Simulation summary

compound & space group & case & method & remark & result & measured \\
\hline
Ga3TeSe2 & Cm & +1% biaxial strain in the (001) plane & rVV10 & without LO-TO splitting & highest optical phonon frequency at Γ 276 1/cm & - \\
MgZn4S3Se2 & R3m & +1.2% uniaxial strain along [1-100] & PBEsol+D3(BJ) & - & volume per atom 21.2 Å^3/atom & - \\
Cs2KNaOAt2 & Immm & - & AM05 & doubtful: it includes the strain energy of another functional's geometry & energy of mixing ΔE_mix (reference states: Cs2Na2OAt2 and Cs2K2OAt2, both in space group I4/mmm) -2.727 meV/atom & - \\
BeAg2SnTe4 & I-42m & +0.75% shear strain between [100] and [001] & PET-OMAD-S (machine-learned potential) & without LO-TO splitting & highest optical phonon frequency at Γ 457 1/cm & - \\
Mg2Cd4S3Se3 & P3m1 & under 3 GPa pressure & GGA-PBEsol & doubtful & ε∞ (isotropic average) 5.934; n∞ (orientational average) 2.436 & - \\
CuPd2Sn & Fm-3m & - & PET-OMat-S (machine-learned potential) & - & formation energy from the elements -0.39 eV per atom & - \\
CaScPt2Al & I-4m2 & - & GGA-PBEsol & - & incompressibility 104 GPa & - \\
B3As2Sb & I-4m2 & - & r2SCAN meta-GGA & without LO-TO splitting & highest optical phonon frequency at Γ 695 1/cm & - \\
Al4NPAs2 & Amm2 & - & GGA-PBEsol & - & computed bandgap 0.00 eV & - \\
TiNbRu2 & P4/mmm & +1.2% shear, axes [100] and [001] & HSE06 hybrid DFT & without LO-TO splitting & highest optical phonon frequency at Γ 267 1/cm & - \\
InAlPAs & Pmm2 & +3% (001) biaxial strain & PET-OMAD-S (machine-learned potential) & - & energy relative to the unstrained structure 11.50 meV/atom; average in-plane stress (tensile positive) 2.499 GPa & - \\
YPdAs & F-43m & - & EV93 & doubtful & electron effective mass 0.11 m_e & - \\
RbMgH2F & P4/mmm & +2.25% strain along [110], no Poisson relaxation & SOGGA11 & - & computed bandgap 2.44 eV & - \\
KGaSi & P-6m2 & - & GGA-PBEsol & - & formation energy from the elements -0.12 eV per atom & - \\
LaCr2Si2C & P4/mmm & - & GGA-PBEsol & - & volume per atom 14.1 Å^3/atom & - \\
Mg2SiO4 & Fd-3m & +1% biaxial strain in the (110) plane & r2SCAN meta-GGA & - & static relative permittivity 7.8 & unstrained Mg2SiO4 (forsterite, Pnma): static permittivity 6.2 (298 K) \\